{"formula": "monoclinic HfO2", "case": "Ag-for-Hf substitution, charge 0, spin 1/2, about C1 symmetry, nucleus: Hf with 7 O at 2.07 to 2.16 Å, 2.07 Å from the atom with the most spin", "xc": "HSE06 hybrid DFT", "remark": "the isotropic part lacks core polarization", "¹⁷⁷Hf Fermi contact hyperfine interaction [MHz]": -23.8, "axial part (A∥ − A_iso)/2 of the ¹⁷⁷Hf hyperfine tensor [MHz]": 0.65}